Computed values

| Crystal | Case | Theory | Remark | Energy of the reaction-path end point relative to the neutral site and H2O at infinite separation [eV] |
|---|---|---|---|---|
| regular zirconium-oxygen bond near the interface of amorphous ZrO2 on amorphous SiO2 | 2.1 Å into the amorphous ZrO2 from interface 1, total charge 0, reaction: Zr-O + H2O → Zr-OH + H-O | HSE06 | one path at one site in one model; the bonds that change differ from those named; an end point may not be fully relaxed; may include a change elsewhere in the stack; the path dips below its end; not checked against measurements | 1.09 |
| regular gallium-oxygen bond near the interface of amorphous Al2O3 on amorphous In3GaZn2O8 | 0.4 Å into the amorphous Al2O3 from interface 1, total charge 0, reaction: Ga-O + H2O → Ga-OH + H-O | r²SCAN | one path at one site in one model; may include a change elsewhere in the stack; the products have a lower arrangement; not checked against measurements | 0.64 |
| regular silicon-oxygen bond near the interface of amorphous SiO2 on amorphous InGaZnO4 | 0.1 Å into the amorphous InGaZnO4 from interface 2, total charge 0, reaction: Si-O + H2O → Si-OH + H-O | r²SCAN | one path at one site in one model; the products have a lower arrangement; not checked against measurements | 0.77 |
| regular Hf-O bond near the interface of amorphous HfO2 on monolayer WSe2 | 2.4 Å into the amorphous HfO2 from interface 1, total charge 0, reaction: Hf-O + H2O → Hf-OH + H-O | HSE06+D3(BJ) | one path at one site in one model; the end is hardly a minimum; the products have a lower arrangement; not checked against measurements | 0.20 |
| a regular In-O bond near the interface of amorphous Al2O3 on amorphous InGaZnO4 | 3.3 Å into the amorphous InGaZnO4 from interface 2, total charge 0, reaction: In-O + H2O → In-OH + H-O | r2SCAN+rVV10 | one path at one site in one model; may include a change elsewhere in the stack; the products have a lower arrangement; not checked against measurements | -0.14 |
| oxygen vacancy (V_O) in the vicinity of the Si4O5N2/Si(001) interface | 0.3 Å into the amorphous Si4O5N2 from interface 1, total charge 0, reaction: Si-Si + H2O → Si-OH + H-Si | r2SCAN+rVV10 | one path at one site in one model; an end point may not be fully relaxed; the path dips below its end; not checked against measurements | 0.48 |
| regular zinc-oxygen bond near the interface of amorphous HfO2 on amorphous InGaZn4O7 | 0.2 Å into the amorphous HfO2 from interface 1, total charge 0, reaction: among the atoms of Zn-O + H2O, a step that breaks O-Hf and O-H and forms Ga-O, Zn-O, Zn-O, O-Hf and O-H | r²SCAN | one path at one site in one model; the products have a lower arrangement; not checked against measurements | 0.27 |